Computed values

| Compound | System | Theory | Remark | Segregation energy relative to a substitutional site in bulk RuAl (negative = favorable segregation) [eV] |
|---|---|---|---|---|
| Ti_Ru at the Σ5 (310)[001] STGB of CsCl-type RuAl | substituting for Ru 0.6 Å from the boundary plane, one solute atom per 0.84 nm² | DFT (r2SCAN) | not checked against measurements | -0.49 |